Calculated properties

1. ZrGe2 (zirconium digermanide) in Fddd, No. 70: HSE06 formation energy -0.59 eV per atom
2. ZrSn2S6 in R-3, No. 148: r2SCAN+D3(BJ) formation energy -0.95 eV per atom
3. Rh2In3Sn in Fmm2, No. 42: HSE06 formation energy -0.51 eV per atom
4. MgPtGa3 in I4mm: r2SCAN+SOC formation energy -0.42 eV per atom
5. PdAuNi2Sn8 in I4/mmm, No. 139: PET-OMat-S (machine-learned potential) formation energy -0.19 eV per atom
6. NaLi2Sb in Amm2: HSE06 formation energy -0.56 eV per atom
7. MgPb4Se3S2 in Immm, No. 71: PET-MAD-S 1.6 (machine-learned potential) formation energy -0.82 eV per atom
8. Ti4WC4 in I4/m, No. 87: PBEsol formation energy -0.78 eV per atom